First-principles data

DFT (r2SCAN) predicts that an O atom (bonded to 1 In and 3 Zn; 3.28 Å from the defect) at an O vacancy holding one H (charge +1; as H on metal; the missing O was bonded to 1 In, 1 Ga and 2 Zn; nearest metals Zn at 1.6 Å, In at 2.2 Å, Zn at 2.6 Å, Ga at 3.1 Å and In at 3.4 Å) in amorphous phase of InGaZnO₄ (270 K/ps quench) (remark: such values missed their lab check; a learned potential made the glass; includes a lasting rearrangement of the glass) has an electric quadrupole coupling constant C_Q of the O-17 nucleus of 2.06 MHz and an electric-field-gradient (EFG) asymmetry η of 0.16.